Hg₃SnS₄ (P4/mmm) was studied in rev-vdW-DF2, where its volume equals 21.8 Å³/atom.
Within LDA, Al8P7As (Cm) is found to have a mean electron effective mass of 0.31 m_e.